Calculated properties

We ran r²SCAN on WNb2TaO6 [R3] and found that its calculated band gap is 0.0 eV. We ran r2SCAN+D3(BJ) on Al3GaN2Sb2 [P3m1] and found that its density of states within about 0.2 eV of the Fermi level is 0.209 states/eV per atom. We ran PBEsol on ScAlN2 [Pmc21] and found that its volume is 12 Å³ per atom. We ran PBEsol on Al4NP2Sb [P-4m2] (+0.8% equibiaxial strain in (110)) and found that its lowest optical phonon at the zone centre (negative if imaginary) is 59.14 cm⁻¹. When ScZn2BiO6 [R3] is calculated with r²SCAN, the lattice constant a is 5.319 Å, the lattice constant c is 14.28 Å, the density is 6.845 g/cm³ and the mean distance to the nearest neighbour is 2.015 Å. We ran TPSS on Ga3AlAsBi3 [Pmm2] and found that its volume is 30 Å³ per atom. We ran r2SCAN+D3(BJ)-ATM on SrBaO4 [Pmmm] ((1,1) superlattice) and found that its static permittivity is 11. We ran PET-OMat-S+D3(BJ) (machine-learned potential) on ZnCdMg2Te4 [P-4m2] and found that its lowest optical phonon at the zone centre (negative if imaginary) is 29.30 cm⁻¹, its mean lattice thermal conductivity at 300 K is 4.006 W/(m K), its lattice thermal conductivity across the c axis at 300 K is 4.391 W/(m K), its lattice thermal conductivity along the c axis at 300 K is 3.238 W/(m K) and its mean lattice thermal conductivity at 300 K with a single isotope of each element is 4.091 W/(m K). When SnPb2Mg2S5 [R3m] (1 GPa) is calculated with PET-MAD-S 1.6 (machine-learned potential) (remark: without LO-TO splitting), the top optical phonon is 330 cm⁻¹. When Sb4TeSe5 [Cm] is calculated with LC-ωPBE, the calculated band gap is 3.7 eV. When Mg2Li2AsP [P-4m2] ((1,1) superlattice) is calculated with PBEsol, the mean electron mass is 0.29 electron masses. We ran r²SCAN on Pt8Co2ZnHg [I4/mmm] and found that its calculated band gap is 0.0 eV. We ran evGW@r2SCAN on AlP [P42/mnm] and found that its calculated band gap is 2.8 eV. When AlP (zincblende, F-43m) is measured, the band gap is 2.42 eV (300 K, indirect). We ran rVV10+SOC on BaSn2Te3 [P-3m1] and found that its calculated band gap is 0.6 eV. We ran PBEsol+SOC on Ti3Zn2Ge [P4/mmm] and found that its density of states within about 0.2 eV of the Fermi level is 0.923 states/eV per atom, its largest spin moment on one atom is 0.362 μB and its largest orbital moment on one atom, in size is 0.006 μB. When BaMg2S3 [P-3m1] is calculated with r²SCAN, the mean electron mass is 0.51 electron masses. When AlSc2N3 [I4/mmm] (+2.25% uniaxial strain parallel to [001]) is calculated with r²SCAN, the calculated smallest direct gap is 0.833 eV. We ran PBEsol on Ba2CaH6 [Fm-3m] and found that its static permittivity is 51. We ran HSE06+D3(BJ) on MoSnS4 [R3m] and found that its calculated band gap is 0.5 eV. When CdO [Pm-3n] is calculated with PET-OMAD-S (machine-learned potential), the lowest optical phonon at the zone centre (negative if imaginary) is 43.38 cm⁻¹. When Ni3Hf5 [P4/mmm] is calculated with HSE06, the volume is 18 Å³ per atom. When LiO [P42/mnm] (3 GPa) is calculated with LDA, the static permittivity is 7. We ran PBEsol on NaBeAs [P-6m2] and found that its energy of formation is -0.4 eV per atom. When SnLu4N2S [P-6m2] is calculated with r²SCAN, the energy of formation is -1.7 eV per atom.